DFT results

Task: estimate the r2SCAN+D3(BJ) result for Nb₄S₅Se₃ [P3m1].
Answer: DOS near EF (about ±0.4 eV) 0.699 states/eV per atom, arithmetic mean of the Voigt and Reuss shear moduli 23.31 GPa, Young's modulus E in the Hill approximation 60.64 GPa, second-order elastic constant C11 170.8 GPa, second-order elastic constant C12 63.34 GPa and second-order elastic constant C13 10.13 GPa

Task: estimate the r2SCAN0 result for HfPbO₄ [P4̄2₁m].
Answer: calculated E_gap 3.46 eV